## molybdenum ditelluride, freestanding sheet
r²SCAN results
mean 2D Young's modulus: 82.06 N/m

## GeSb₂Se₄, freestanding sheet
SevenNet-l3i5 (machine-learned potential) results
mean 2D Young's modulus: 54.85 N/m

## Mo₂S₃Se, freestanding sheet
PET-MAD-S 1.6 (machine-learned potential) results
mean 2D Young's modulus: 117.8 N/m

## WSTe, sheet
rev-vdW-DF2 results
mean 2D Young's modulus: 116.1 N/m

## MgH₂O₂, freestanding sheet
GGA-PBE results
mean 2D Young's modulus: 66.54 N/m

## gold(I) bromide, freestanding sheet
PET-OMAD-S+D3(BJ) (machine-learned potential) results
mean 2D Young's modulus: 14.42 N/m

## ZrSnTe4, sheet
MACE-MPA-0 (machine-learned potential) results
mean 2D Young's modulus: 29.00 N/m

## InGaS₂, freestanding sheet
PBEsol+D3 results
mean 2D Young's modulus: 66.38 N/m

## HfSSe, sheet
MACE-MPA-0 (machine-learned potential) results
mean 2D Young's modulus: 68.39 N/m

## zirconium ditelluride, freestanding sheet
SevenNet-l3i5 (machine-learned potential) results
mean 2D Young's modulus: 31.87 N/m

## VSSe, freestanding sheet
GGA-PBE results
mean 2D Young's modulus: 83.14 N/m
largest atomic spin magnetic moment: 0.904 μB

## WHfSTe₃, freestanding sheet
PET-OMAD-S (machine-learned potential) results
mean 2D Young's modulus: 56.67 N/m

## germanium selenide, freestanding sheet
GGA-PBEsol results
mean 2D Young's modulus: 47.09 N/m

## SnGeSe₂, freestanding sheet
GGA-PBE results
mean 2D Young's modulus: 26.78 N/m

## InS, sheet
MACE-MPA-0 (machine-learned potential) results
mean 2D Young's modulus: 18.97 N/m

## VTe2, sheet
GGA-PBE results
mean 2D Young's modulus: 35.29 N/m
largest atomic spin magnetic moment: 0.949 μB

## ZrSSe, freestanding sheet
GGA-PBEsol results
mean 2D Young's modulus: 69.86 N/m

## zirconium diselenide, freestanding sheet
GFN1-xTB (tight binding) results
mean 2D Young's modulus: 44.63 N/m

## SnBiSbSe₄, freestanding sheet
PET-OMAD-S (machine-learned potential) results
mean 2D Young's modulus: 53.47 N/m

## HfZrN₂I₂, freestanding sheet
DFT-LDA results
mean 2D Young's modulus: 158.7 N/m

## aluminum monoselenide, freestanding sheet
PET-OMat-S (machine-learned potential) results
mean 2D Young's modulus: 30.44 N/m

## In₂SeS, freestanding sheet
GGA-PBEsol results
mean 2D Young's modulus: 54.03 N/m

## tin disulfide, freestanding sheet
GGA-PBEsol results
mean 2D Young's modulus: 70.20 N/m

## BP, sheet
PET-MAD-S 1.6 (machine-learned potential) results
mean 2D Young's modulus: 142.5 N/m

## yttrium(III) selenide, freestanding sheet
PET-OMat-S+D3(BJ) (machine-learned potential) results
mean 2D Young's modulus: 67.01 N/m

## PbI2, sheet
PET-OMAD-S (machine-learned potential) results
mean 2D Young's modulus: 10.30 N/m

## WSeTe, sheet
GGA-PBE results
mean 2D Young's modulus: 100.5 N/m

## phosphorus, freestanding sheet
GGA-PBEsol results
mean 2D Young's modulus: 54.89 N/m
max. Γ phonon freq. (computed cell): 465.1 cm⁻¹

## GeSc₂SeTe₃, freestanding sheet
GGA-PBEsol results
mean 2D Young's modulus: 105.1 N/m

## GeSSe, freestanding sheet
PET-OMat-S+D3(BJ) (machine-learned potential) results
mean 2D Young's modulus: 61.76 N/m

## WMoS₄, freestanding sheet
GGA-PBEsol results
mean 2D Young's modulus: 140.4 N/m

## cadmium chloride, freestanding sheet
GGA-PBE results
mean 2D Young's modulus: 24.13 N/m